Crystal	Symmetry	Functional	Formation energy from the elements [eV/atom]
Cu$_2$ReO$_5$	C2/m	HSE06	-1.1
CuNi$_3$Te$_8$	P$\bar{3}$m1	LDA	-0.2
NiCoTe$_4$	P2/m	r2SCAN	-0.1
Y$_4$MgGaSi$_2$	I4/mcm	r2SCAN	-0.7
hcp Mg	P63/mmc	r2SCAN+rVV10	0.0
Ca$_2$BeZn$_3$P$_4$	P2$_1$/m	r2SCAN	-0.8
Sc$_2$W$_2$C$_3$N	R$\bar{3}$m	r2SCAN	-0.7
KSr$_2$ZrCu$_3$Zn	P3m1	r2SCAN+rVV10	-0.1